DFT results

Q: What does r²SCAN give for Pd5TlGe [P4/mmm]?
A: The mean atomic volume is 16 Å³ per atom.

Q: What does r2SCAN+U give for Cu3WO5 [C2/m]?
A: The crystal density is 6.52 g/cm³ and the energy relative to competing phases is 142 meV atom⁻¹.

Task: estimate the r²SCAN result for triclinic GaInSrO4 [No. 2].
Answer: calculated smallest direct band-gap energy E_g,dir 3.21 eV

Q: What does r²SCAN give for monoclinic CrVGe2 [No. 12]?
A: The largest local moment is 2.88 μ_B, the volume magnetization μ_0M is 0.00 T and the abs(P(E_F)) is 0.00 %.

Task: estimate the r2SCAN+rVV10 result for RaTe3 [P42/ncm].
Answer: formation energy from the elements -1.0 eV per atom

Task: estimate the r²SCAN result for trigonal GaSi5 [No. 164].
Answer: crystal density 2.89 g/cm³, energy relative to competing phases 23 meV atom⁻¹, cohesion energy 4.34 eV per atom and density of states at the Fermi energy 0.06 per eV per atom

Q: What does r²SCAN give for tetragonal MnBaO2 [No. 122]?
A: The crystal density is 5.65 g/cm³, the energy relative to competing phases is 118 meV atom⁻¹ and the cohesion energy is 5.05 eV per atom.

Task: estimate the r²SCAN result for cubic Os3La3O11 [No. 201].
Answer: mean atomic volume 12 Å³ per atom

Task: estimate the r²SCAN result for rhombohedral Pd20Te7 [No. 148].
Answer: formation energy from the elements -0.3 eV per atom

Q: What does r²SCAN give for La3Y2Si5 [Cmcm]?
A: The mean atomic volume is 24 Å³ per atom.

Task: estimate the r2SCAN+rVV10 result for triclinic Ta2NO7 [No. 2].
Answer: calculated smallest direct band-gap energy E_g,dir 2.08 eV

Q: What does r2SCAN+DMFT at 600 K with a fixed double counting, paramagnetic give for AlCr2Ti2C3 MAX phase (double counting: fixed, bands: r2scan, kelvin: 600)?
A: The band gap of the paramagnetic state from DMFT is 0.0 eV, the largest PM-state long-lived site magnetic moment along one axis calculated with DMFT is 0.64 μ_B and the largest instantaneous local magnetic moment along one axis from DMFT is 2.02 μ_B.

Task: estimate the r2SCAN+U+rVV10 result for tetragonal SnTiFeO6 [No. 113] (remark: the magnetic order is undecided).
Answer: net spin moment 0.0 μ_B/atom

Q: What does r2SCAN+rVV10 give for BiMnRhSe4 [Imma]?
A: The net spin moment is 0.0 μ_B/atom.

Q: What does r²SCAN give for W2RuC [P63/mmc]?
A: The mean atomic volume is 13 Å³ per atom.

Task: estimate the r2SCAN+rVV10 result for rhombohedral In2PdSe4 [No. 166].
Answer: mean atomic volume 26 Å³ per atom

Q: What does r2SCAN+rVV10 give for Ag3ZrNbS5 [P1]?
A: The formation energy from the elements is -0.9 eV per atom.

Q: What does r²SCAN give for Cu2Be [Fd-3m]?
A: The mean atomic volume is 10 Å³ per atom.

Task: estimate the r²SCAN result for hexagonal Ti2Ge [No. 189].
Answer: calculated E_g 0.0 eV

Q: What does PBEsol+DMFT at 600 K, paramagnetic give for monoclinic Mo4Nb4Sr3Na2K3O24 [No. 5] (double counting: following, bands: pbesol, kelvin: 600)?
A: The band gap of the paramagnetic state from DMFT is 0.0 eV, the DMFT mass enhancement is 1.60, the γ per formula unit (DMFT) is 72.3 mJ/(mol K²), the largest PM-state long-lived site magnetic moment along one axis calculated with DMFT is 0.70 μ_B and the largest instantaneous local magnetic moment along one axis from DMFT is 1.78 μ_B.

Task: estimate the r²SCAN result for the (10-12) surface of trigonal Be8MgC3N2 [No. 164].
Answer: E_surf 1.8 J/m2

Task: estimate the r²SCAN result for Fe2Ru3RhSn2 [I-42d].
Answer: crystal density 10.56 g/cm³, energy relative to competing phases -10 meV atom⁻¹, cohesion energy 5.22 eV per atom and density of states at the Fermi energy 0.21 per eV per atom

Task: estimate the r²SCAN result for the (112) surface of triclinic NbTiMg2O5N [No. 1].
Answer: E_surf 1.1 J/m2

Q: What does r²SCAN give for monoclinic Ni2CoGe2 [No. 11]?
A: The largest local moment is 1.38 μ_B, the volume magnetization μ_0M is 0.00 T, the abs(P(E_F)) is 0.00 % and the FM stabilisation energy against the most favourable competing order is -22 meV per magnetic atom.